Within PBEsol, antisite disorder in CaSi2 in R-3m (long-range order parameter 0.75, where 1 is ordered and 0 random) (remark: the lattice partly rebuilt itself on relaxing) is found to have a shortest distance from Ca to the nearest Ca of 2.99 Å, a shortest distance from Ca to the nearest Si of 2.65 Å and a shortest distance from Si to the nearest Si of 2.30 Å.